Computed values

formula	space group	system	theory	remark	density of states within about 0.2 eV of the Fermi level [states/eV per atom]	spin polarisation near the Fermi level [%]	largest spin moment on one atom [μB]
cubic PdMn₇	Fm-3m, #225	biaxial ε∥ = -2%, (001) plane	MVS	doubtful	0.868	-6.80	3.236